Computed values

According to HSE06 hybrid DFT, interstitial H in a non-crystalline In-Ga-Zn mixed oxide (In:Ga:Zn = 2:1:3 by moles of metal) (162-atom cell, configuration 2) (remark: a learned potential made the glass; not checked against measurements; the RPA puts such levels lower in energy) has an energy below the CB edge at which the formation energies of the most stable +1 site and the most stable -1 site cross (hydride only for charge -1) of -0.98 eV and an E_CBM − ε(+1/-1), each charge state in its own ground-state site of -0.68 eV.
At the r2SCAN meta-GGA level, self-trapped holes (a peroxide at charge +2) in amorphous InGaZnO4 of low density (5.53 g/cm³) (on atoms within a few Å of an O site at the top of the valence band, originally bonded to Ga at 1.95 Å, Zn at 1.97 Å, Zn at 2.04 Å, Zn at 2.08 Å) (remark: a learned potential made the glass; not checked against measurements, and a related check on crystals missed; one site in one model; the holes would rather be in the valence band) shows a (2+/0) thermodynamic transition level below the conduction band edge of 1.37 eV and a (2+/0) thermodynamic transition level above the valence band edge of -0.09 eV.
According to HISS, fluorine substituting for oxygen in amorphous indium gallium zinc oxide (In:Ga:Zn = 2:2:1) (first shell of the O site before the defect is introduced: Ga at 1.79 Å, In at 2.10 and 2.12 Å) (remark: a learned potential made the glass; not checked against measurements; one site in one model) has a (+/−) thermodynamic transition level below the conduction band edge of -0.32 eV.
At the dielectric-dependent range-separated hybrid r²SCAN level, an adatom of Ag on free-standing monolayer h-BN (remark: the conduction band edge is a weakly bound state; such values missed their lab check) shows a (+/0) thermodynamic transition level below the conduction band edge of 5.39 eV.